formula	system	functional	remark	⁶⁷Zn NMR quadrupolar coupling parameter C_Q [MHz]
amorphous InGaZnO4 (a-InGaZnO4)	Zn atom (bonded to 5 O at 2.02 to 2.18 Å), defect-free, quenched sample 5	LAK on r²SCAN geometries	such values missed their lab check; a learned potential made the glass	21.2